Computed values

1. MgTi₃N₄ (#65): r2SCAN ⟨q_Bader⟩(Mg) 1.72 e, ⟨q_Bader⟩(Ti) 1.92 e, ⟨q_Bader⟩(N) -1.87 e
2. K3Cu2HP4O14 (P-1): r²SCAN+U ⟨q_Bader⟩(K) 0.89 e, ⟨q_Bader⟩(Cu) 1.33 e, ⟨q_Bader⟩(H) 0.66 e, ⟨q_Bader⟩(P) 3.86 e, ⟨q_Bader⟩(O) -1.53 e
3. LaAcTh₂Sb₄ (#10): r²SCAN+rVV10 ⟨q_Bader⟩(La) 1.54 e, ⟨q_Bader⟩(Ac) 1.68 e, ⟨q_Bader⟩(Th) 1.78 e, ⟨q_Bader⟩(Sb) -1.69 e
4. La₃Au₂Zn (#65): r2SCAN ⟨q_Bader⟩(La) 1.39 e, ⟨q_Bader⟩(Au) -1.60 e, ⟨q_Bader⟩(Zn) -0.98 e
5. ScHf₂Ni₉ (#166): r2SCAN ⟨q_Bader⟩(Sc) 1.63 e, ⟨q_Bader⟩(Hf) 1.54 e, ⟨q_Bader⟩(Ni) -0.52 e
6. Co4RuAl5 (P4/mmm): r2SCAN ⟨q_Bader⟩(Co) -1.92 e, ⟨q_Bader⟩(Ru) -2.34 e, ⟨q_Bader⟩(Al) 2.01 e
7. ScZrTi₂N₄ (#10): r2SCAN ⟨q_Bader⟩(Sc) 1.77 e, ⟨q_Bader⟩(Zr) 2.05 e, ⟨q_Bader⟩(Ti) 1.85 e, ⟨q_Bader⟩(N) -1.88 e
8. LaFe₄Al (#65): r2SCAN ⟨q_Bader⟩(La) 1.35 e, ⟨q_Bader⟩(Fe) -0.48 e, ⟨q_Bader⟩(Al) 0.57 e
9. Nb₂FeRh₉ (#123): r2SCAN ⟨q_Bader⟩(Nb) 1.51 e, ⟨q_Bader⟩(Fe) 0.77 e, ⟨q_Bader⟩(Rh) -0.42 e
10. BaSrZn4 (Immm): r2SCAN ⟨q_Bader⟩(Ba) 1.15 e, ⟨q_Bader⟩(Sr) 1.36 e, ⟨q_Bader⟩(Zn) -0.63 e
11. InMo6Se4S4 (P1): r2SCAN ⟨q_Bader⟩(In) 1.21 e, ⟨q_Bader⟩(Mo) 0.92 e, ⟨q_Bader⟩(Se) -0.76 e, ⟨q_Bader⟩(S) -0.92 e
12. V₇Se₁₂ (#12): r²SCAN+rVV10 ⟨q_Bader⟩(V) 1.33 e, ⟨q_Bader⟩(Se) -0.78 e
13. SnSbBS₄ (#4): r²SCAN+rVV10 ⟨q_Bader⟩(Sn) 1.10 e, ⟨q_Bader⟩(Sb) 1.28 e, ⟨q_Bader⟩(B) 1.77 e, ⟨q_Bader⟩(S) -1.04 e
14. Al₄(P₂S₆)₃ (#5): r²SCAN+rVV10 ⟨q_Bader⟩(Al) 2.33 e, ⟨q_Bader⟩(P) 1.30 e, ⟨q_Bader⟩(S) -0.95 e
15. La₆Rh₂IrTe₃ (#12): r²SCAN+rVV10 ⟨q_Bader⟩(La) 1.49 e, ⟨q_Bader⟩(Rh) -1.67 e, ⟨q_Bader⟩(Ir) -1.85 e, ⟨q_Bader⟩(Te) -1.25 e
16. TaTe₃ (#63): r²SCAN+rVV10 ⟨q_Bader⟩(Ta) 1.34 e, ⟨q_Bader⟩(Te) -0.45 e
17. Mg₁₂In₅Bi₂ (#12): r2SCAN ⟨q_Bader⟩(Mg) 1.20 e, ⟨q_Bader⟩(In) -2.06 e, ⟨q_Bader⟩(Bi) -2.05 e
18. Mg2CoCl6 (P-31m): r²SCAN+U+rVV10 ⟨q_Bader⟩(Mg) 1.74 e, ⟨q_Bader⟩(Co) 1.27 e, ⟨q_Bader⟩(Cl) -0.79 e
19. Co₂ZnAl (#123): r2SCAN ⟨q_Bader⟩(Co) -0.97 e, ⟨q_Bader⟩(Zn) 0.10 e, ⟨q_Bader⟩(Al) 1.85 e
20. FrPaTe₃ (#221): r²SCAN+rVV10 ⟨q_Bader⟩(Fr) 0.80 e, ⟨q_Bader⟩(Pa) 1.91 e, ⟨q_Bader⟩(Te) -0.90 e
21. C₇H₉Br₄NTi (#41): r²SCAN+rVV10 ⟨q_Bader⟩(N) -1.38 e, ⟨q_Bader⟩(H) 0.06 e, ⟨q_Bader⟩(Ti) 1.94 e, ⟨q_Bader⟩(C) 0.13 e, ⟨q_Bader⟩(Br) -0.51 e
22. La4PdAu3 (Pmm2): r2SCAN ⟨q_Bader⟩(La) 1.46 e, ⟨q_Bader⟩(Pd) -1.38 e, ⟨q_Bader⟩(Au) -1.49 e
23. CuCdGe₂O₆ (#15): r²SCAN+U ⟨q_Bader⟩(Cu) 1.26 e, ⟨q_Bader⟩(Cd) 1.38 e, ⟨q_Bader⟩(Ge) 2.49 e, ⟨q_Bader⟩(O) -1.27 e
24. Mn₂TiSe₄ (#8): r2SCAN ⟨q_Bader⟩(Mn) 1.16 e, ⟨q_Bader⟩(Ti) 1.72 e, ⟨q_Bader⟩(Se) -1.01 e